Calculated properties

With PBEsol, we obtain for LiInO2 (lithium indium oxide) (space group I4_1/amd, #141) (+2.4% biaxial strain parallel to (001)) a theoretical minimum direct energy gap of 2.404 eV.